First-principles data

SiGe (F-43m) with Zn replacing 1.56% of the Si atoms (3.7×10²⁰ cm⁻³), ordered alloy supercell, periodic charge-neutral doping, pristine r2SCAN lattice constants
functional: r2SCAN meta-GGA
remark: not checked against measurements
change from spin-orbit coupling in the Fermi level's depth in the band (undoped host with as many holes in rigid bands): 0.055 eV

a shorted capacitor of polar (Pca21) Hf0.5Zr0.5O2 (001) between Mo(110) electrodes, 8 cation planes thick, ordered alloy, bcc Mo strained to fit the film, abrupt single-domain model, polarization counted from cubic fluorite, polarized from bottom to top, with one added O atom in the top electrode, one per 79 Å², neutral cell
functional: r2SCAN+rVV10
remark: not checked against measurements
formation energy of the added O (relative to O2 at 0 K, uncorrected): -2.08 eV
number of electrons that the defect gives the bottom electrode's own atoms (Bader): -0.02
number of electrons that the defect gives the top electrode's own atoms (Bader): -1.17
Bader charge of the added O: -1.14 e
depth of the added O past the electrode's first metal plane: 1.05 Å

amorphous multicomponent oxide with In, Ga and Zn cations in a mole ratio of 1:4:1, O atom (bonded to 1 In and 2 Ga; 2.94 Å from the defect) at interstitial H (charge +1; as a hydroxyl; nearest metals Ga at 2.4 Å, Zn at 2.5 Å, In at 2.6 Å, In at 2.8 Å and Zn at 3.4 Å)
functional: LAK on r2SCAN geometries
remark: such values missed their lab check; a learned potential made the glass
quadrupole coupling C_Q of ¹⁷O: 4.50 MHz

polar orthorhombic HfO₂ (space group 29) with cation-site Sc at 12.5% and compensating O vacancies on 3.12% of the O sublattice, ε = +2% (biaxial), (111) film, Hf₂₈Sc₄O₆₂ SQS supercell, uniform P reversal along the tetragonal-mediated path
functional: DFT-LDA
remark: not checked against measurements; the tetragonal structure is distorted
switching barrier: 36.3 meV per formula unit
energy of the reversed state relative to the start, with the dopants left in place: 17.5 meV per formula unit
spontaneous polarization (half the charge switched along c): 44.6 μC/cm²

Ni in Fm-3m, in shear on (111) along [-1-12], other stresses relaxed
functional: RPBE
true shear stress (at 1.4% shear strain): 1.01 GPa
true shear stress (at 3.5% shear strain): 2.63 GPa
true shear stress (at 7% shear strain): 5.49 GPa
true shear stress (at 10.5% shear strain): 8.35 GPa
true shear stress (at 14% shear strain): 10.9 GPa

borosilicate glass with an atomic ratio B:Si = 4:15 (modeled as Si₃₀B₈O₇₂), one HF molecule
functional: r2SCAN+rVV10
remark: not checked against measurements; the glass is a bond-switching model
solution energy at the lowest site (from the free gas, negative if bound, median over 5 cells): -0.57 eV
solution energy at the lowest site with zero-point energy (from the free gas, negative if bound, median over 5 cells): -0.50 eV

zinc-blende InP in F4̄3m, no. 216, Pᵢ, total magnetic moment 0 μB for q = +1 and 1 μB for q = 0
functional: r2SCAN meta-GGA
remark: a lower electronic state was found; one vibration describes it poorly; from an extrapolated curve; such barriers missed their lab check, and real ones can be far lower
classical capture barrier from the configuration-coordinate curves (electron capture at charge +1): 0.30 eV
Marcus capture barrier (electron capture at charge +1): 0.09 eV
Marcus capture barrier (hole capture at charge 0): 0.00 eV

vacancy-compensated La-doped ZrO₂ in the antipolar Pbca structure, 6.25% La on cation sites, 1.56% V_O on O sites, Zr₃₀La₂O₆₃ SQS supercell, one configuration, matched to the polar phase's (111) plane at -3% biaxial strain, own lowest-energy orientation
functional: DFT-LDA
remark: not checked against measurements
shortest edge of the pseudocubic cell: 4.962 Å
middle edge of the pseudocubic cell: 5.013 Å
longest edge of the pseudocubic cell: 5.180 Å

a 4-atom Au cluster on bare RuAl(110), lowest heaped or upright form
functional: GGA-PBEsol
shortest Au-Au distance within the cluster: 2.67 Å
shortest distance to a surface Al atom: 2.51 Å
net Bader charge on the cluster: -1.45 e
net Hirshfeld spin moment on the cluster: 0.0 μB
adhesion energy against the free cluster frozen in this shape (positive if bound): 8.66 eV

TiAlN2 in I41/amd, P migration by the interstitial mechanism, at rest P takes a site of N and pushes that atom out
functional: r2SCAN meta-GGA
remark: not checked against measurements; the small cell strains the interstitial, raising its energy; the small cell strains the saddle, raising its energy
migration barrier for diffusion in three dimensions (without zero-point energy): 2.35 eV
migration barrier for diffusion in three dimensions (with zero-point energy): 2.34 eV

wz-AlN with Si and compensating vacancies on 6.25% and 2.08% of the cation lattice sites, respectively, (0001) layer, -3% biaxial strain, one quasi-random Al₄₄Si₃N₄₈ structure, lowest polarization-inversion path found with no constraint on the path, 48 formula units
functional: r2SCAN meta-GGA
remark: not checked against measurements
switching barrier: 76.2 meV per formula unit

amorphous Ga-Zn oxide (Ga:Zn = 2:1), O atom (bonded to 1 Ga and 2 Zn at 1.87 to 1.96 Å), defect-free, quenched sample 8
functional: r2SCAN with semicore states
remark: such values missed their lab check; a learned potential made the glass; the sign means little, as η is near 1
quadrupole coupling C_Q of ¹⁷O: -3.82 MHz

H-passivated Si(100)-2×1 surface made up of H–Si–Si–H dimers, band of the Si-N stretch of N bonded to two C and Si (mixed with the N-C stretch of CH3 bonded to N; N-C stretch of CH2 bonded to C and N; one mode per cell) at the reacting site after the step Si-H* + Hf(NEtMe)4 → Si-NEtMe* + HfH(NEtMe)3, lateral cell size 1.2 nm²
functional: GGA-PBEsol
remark: not checked against measurements; the product may have lower forms; rough, from few k-points
infrared intensity (per cell, summed over both in-plane directions): 12 km/mol

amorphous multicomponent oxide with In, Ga and Zn cations in a mole ratio of 3:2:1, O atom (neighbours Zn at 2.04 Å (which has 4 O), Zn at 2.05 Å (3 O), In at 2.06 Å (6 O), In at 2.13 Å (6 O); 3.56 Å from the defect) at an O vacancy holding one H (charge -1; as H on metal; the missing O was bonded to 1 In, 1 Ga and 1 Zn; nearest metals In at 1.9 Å, Ga at 2.0 Å, Zn at 2.4 Å, In at 2.5 Å and Ga at 3.0 Å)
functional: HSE06 on r2SCAN geometries
remark: such values missed their lab check; a learned potential made the glass; it may ionize in a larger cell; metals trap two of the electrons, and in HSE06 such forms are almost never as stable as charge +1; includes a lasting rearrangement of the glass
quadrupole coupling C_Q of ¹⁷O: 3.47 MHz
field-gradient asymmetry η: 0.75

polar orthorhombic HfO₂ (space group 29) with cation-site Sc at 6.25% and compensating O vacancies on 1.56% of the O sublattice, (001) layer, +2% biaxial strain, one quasi-random Hf₃₀Sc₂O₆₃ structure, lowest polarization-inversion path found with no constraint on the path, 32 formula units
functional: DFT-LDA
remark: not checked against measurements; the path passes a structure below both polar states
switching barrier: 20.1 meV per formula unit

amorphous In-Zn oxide (In:Zn = 1:5), Zn atom (bonded to 3 O; to 4 O without the defect; 1.87 Å from the defect) at an O vacancy holding one H (charge -1; as H on metal; the missing O was bonded to 1 In and 3 Zn; nearest metals Zn at 1.6 Å, Zn at 1.9 Å, In at 2.1 Å, Zn at 2.5 Å and Zn at 3.1 Å)
functional: LAK on r2SCAN geometries
remark: such values missed their lab check; a learned potential made the glass; it may ionize in a larger cell; metals trap two of the electrons, and in HSE06 such forms are almost never as stable as charge +1; the sign means little, as η is near 1
quadrupole coupling C_Q of ⁶⁷Zn: -25.3 MHz

polar Pca2₁ ZrO₂ with cation-site fractions of 3.12% Ba and 6.25% Ta, stress-free, one SQS (Zr₂₉Ta₂BaO₆₄), homogeneous switching, polar layers become spacers and spacers become polar
functional: r2SCAN meta-GGA
remark: not checked against measurements
switching barrier: 34.9 meV per formula unit
energy of the reversed state relative to the start, with the dopants left in place: -0.1 meV per formula unit
spontaneous polarization (half the charge switched along c): 51.0 μC/cm²

a Si dangling bond (backed by two Si and one Ge) with N in place of the Si near the interface of SiO2 on Si0.75Ge0.25(110) strained to Si, 0.9 Å into the Si0.75Ge0.25 from interface 2
functional: HSE06 hybrid DFT
remark: one site in one model; not checked against measurements
passivation reaction energy (negative if exothermic) exchanging atoms with N2 molecules and Si (Fermi level at mid-gap of Si0.75Ge0.25): -1.50 eV

[CrO₃(H₃PO₄)](aq), tetrahedral, singlet, ligand bound by 1 phosphoryl O, protonated at phosphoryl O ×3; ligand, in any protonation state: phosphate
functional: B3LYP-D4/C-PCM with no outer waters
highest harmonic wavenumber: 3707 cm-1

HI on the Al/Cu-terminated η2-CuAl(001) surface, with a the longest and b the shortest cell axis
functional: rev-vdW-DF2
remark: this method missed its lab check on binding energies; some starts fell apart, so it may be short-lived
harmonic free energy of adsorption at 10 Pa (200 °C): 0.66 eV
harmonic free energy of adsorption at 10 Pa (300 °C): 0.87 eV
harmonic free energy of adsorption at 10 Pa (400 °C): 1.08 eV

zircon-type HfSiO₄, (v_Si–Ti_Hf) defect complex, charge -3, spin 1/2, about Cs symmetry, nucleus: Ti with 6 O at 1.75 to 2.39 Å, part of the defect, 3.73 Å from the atom with the most spin
functional: HSE06 hybrid DFT
remark: transition-metal guests' couplings missed their lab check
isotropic ⁴⁷Ti hyperfine coupling a: 0.15 MHz
axial ⁴⁷Ti hyperfine coupling b (A∥ = a + 2b): -0.12 MHz

wurtzite ZnO alloyed with Na and Sc at 8.33% and 8.33% of the cation sites, respectively, unstressed, disorder represented by a single Zn₄₀Na₄Sc₄O₄₈ quasirandom cell
functional: DFT-LDA
remark: not checked against measurements
lattice constant a: 3.245 Å
lattice constant c: 5.137 Å

cubic Y₂O₃, Co_Y, yttrium site having 6 oxygen neighbours, mean distance 2.28 Å, excess of spin-up over spin-down worth 5 μB at charge +3 and 6 μB at charge +2
functional: r2SCAN meta-GGA
remark: the same atoms are lower as another defect; may be a broken-symmetry spin state; the spin is unsure; one charge would lose its carrier to a band
mass-weighted displacement ΔQ between the charge states (+3/+2): 2.82 amu^½ Å
largest displacement of an atom between the charge states (+3/+2): 0.39 Å

zircon (ZrSiO₄), Asᵢ, in the energetically most favorable arrangement on its migration route
functional: HSE06 hybrid DFT
remark: a rival form or path lies close; not checked against measurements
relaxation volume (charge +3, Fermi level at the valence band top): 17.7 Å³
relaxation volume (charge +3, Fermi level at the conduction band bottom): 30.9 Å³

alpha-quartz SiO₂ in P3₂21, no. 154, (Zr_Si–S_O) defect complex, charge -1, spin 1/2, about C1 symmetry, nucleus: Zr with 3 O at 1.97 to 2.00 Å and 1 S at 2.47 Å, part of the defect and with the most spin
functional: PBEsol on HSE06 geometries
net spin on the atom (in its Voronoi cell): 0.547 electrons

cubic CdMg₃Te₄ in P4̄3m, no. 215, Ta_Mg, ordered phase of the alloy
functional: DD-RSH-CAM
remark: spin-orbit coupling matters here, and is left out; less sure for a partly filled d or f shell
transition level above valence band (0/-1): 3.17 eV
transition level below conduction band (0/-1): 0.19 eV

clean (010) facet of α-MoO₃, ligand transfer O* + GeF4 → O-GeF3* + F*, which hands F to a top Mo atom (originally bonded to 6 O), lateral cell area of 1.29 nm²
functional: r2SCAN+rVV10
remark: the slab may be too thin
Bader charge of the reacting Mo atom at the transition state: 2.86 e
Bader charge of the reacting O atom at the transition state: -0.96 e
Bader charge of the reacting Ge atom at the transition state: 2.71 e
Bader charge of the reacting F atom at the transition state: -0.72 e

Sc₂O₃ in non-crystalline form, one He atom, lowest-energy site in one cell, centered 2.08 Å from the nearest atom of the pristine glass, shortest contact He–O 2.51 Å
functional: PBE0-D3(BJ) on r2SCAN+rVV10 geometries
remark: not checked against measurements; a learned potential made the glass; bonds of the glass change
solution energy (from the free gas, negative if bound): 0.30 eV

(110) surface of germanium with every outermost atom terminated by a single hydrogen atom, etch step (*Ge)(*GeH)2Ge(OCH3) + HF(g) → (*Ge)(*GeH)GeF(OCH3) + *GeH2 (HF breaking the Ge-Ge chain bond), periodic slab with a lateral area of 1.36 nm²
functional: rev-vdW-DF2//r2SCAN+rVV10
remark: r2SCAN+rVV10 missed its lab check on barriers
activation barrier (from the adsorbed state): 2.01 eV
transition-state energy (relative to the separated reactants): 1.55 eV
reverse barrier: 0.90 eV

aminated m-HfO₂(001) (bridging NH₂: 3.8 nm⁻², bridging OH: 3.8 nm⁻²), band of the O-H stretch of hydrogen-bonded OH bonded to three Hf (one mode per cell) at the reacting site after the step N-H* + HfCl4 → N-HfCl3* + HCl, lateral cell size 1.1 nm²
functional: r2SCAN+rVV10
remark: the product may have lower forms
mean length of the stretching bonds: 0.976 Å
Cartesian force constant between the bond's two atoms (along the bond): 41.8 eV/Å²
hydrogen-bond length from H to O: 2.04 Å

H₃O⁺-mediated Mo–O bond hydrolysis in MoO₂(OH)–OMoO₂OH (MoO₃ cluster model) in aqueous solution, hydrolysis reaction, 3 additional explicit waters, etchant concentration 1 mol/L
functional: PBE0-D3(BJ)/SMD//B3LYP-D4
remark: this method missed its lab check; the change with temperature is unreliable; the metal has fewer neighbors than in many solids, so may react far more easily than its film; the metal may hold too few waters; ωB97M-V's barriers on metals are below measured ones; forms with a further bridge, which can be much lower, were left out
log10 of the Eyring rate per bond in s⁻¹ (80 °C, 1 mol/L of etchant): 1.2
log10 of the Eyring rate per bond in s⁻¹ (160 °C, 1 mol/L of etchant): 1.4

near-interface interstitial O atom in the HfO₂-on-GaN(0001) stack, 0.3 Å into the GaN from interface 1, the Ga face, (0001), of GaN against HfO2, bonded to 1 Ga + 1 N at charge 0, bonded to 1 Ga + 2 Hf at charge -2, Fermi level at the VBM of GaN, against O2 molecules
functional: HSE06 hybrid DFT
remark: one site in one model; the defect moves or rebonds away from this site; its depth differs with its charge; not checked against measurements
formation energy (charge -1): 2.44 eV
formation energy (charge -2): 2.97 eV